Calculated properties

Within vdW-DF-cx, Tl3(OH)2Cl (C2/m) is found to have a magnetic moment of 0.00 Bohr magnetons per atom.

K6NaAuSe3 (P63mc, hexagonal) was studied in r²SCAN+rVV10, where its magnetic moment equals 0.00 Bohr magnetons per atom.

Within r²SCAN+rVV10, Cs2HAsO4·2H2O (P21/c, monoclinic) is found to have a magnetic moment of 0.00 Bohr magnetons per atom.

Within r²SCAN+rVV10, Mo2Sn9S4 (P-3m1, trigonal) is found to have a magnetic moment of 0.00 Bohr magnetons per atom.

KNaSbF7 (P3) was studied in r²SCAN+rVV10, where its magnetic moment equals 0.00 Bohr magnetons per atom.

Rb2TeO4 (P4122) was studied in DFT (r2SCAN), where its magnetic moment equals 0.00 Bohr magnetons per atom.

Tl5Te2I (I4/mcm, tetragonal) was studied in r²SCAN+rVV10, where its magnetic moment equals 0.00 Bohr magnetons per atom.

LaB3O6 (C2/c) was studied in r²SCAN+rVV10, where its magnetic moment equals 0.00 Bohr magnetons per atom.

Al8Zr2N9 (P3m1) was studied in DFT (r2SCAN), where its magnetic moment equals 0.00 Bohr magnetons per atom.

TaCoGe (Pnma) was studied in DFT (r2SCAN), where its magnetic moment equals 0.00 Bohr magnetons per atom.

Ho2Sb5 (P21/m, monoclinic) was studied in r²SCAN+rVV10 (remark: 4f moments left out), where its magnetic moment equals 0.00 Bohr magnetons per atom.

Within r²SCAN+rVV10, Na3Cu4Se4 (P2/m, monoclinic) is found to have a magnetic moment of 0.00 Bohr magnetons per atom.

Within r²SCAN+rVV10, caesium zinc phosphate (CsZnPO4) (Pnma, orthorhombic) is found to have a magnetic moment of 0.00 Bohr magnetons per atom.

YIrP (P-6m2) was studied in DFT (PBE), where its magnetic moment equals 0.00 Bohr magnetons per atom.

AlTi4N5 (P4/nmm, tetragonal) was studied in DFT (r2SCAN), where its magnetic moment equals 0.00 Bohr magnetons per atom.

Within r²SCAN+rVV10, KSnBr3 (Pna21) is found to have a magnetic moment of 0.00 Bohr magnetons per atom.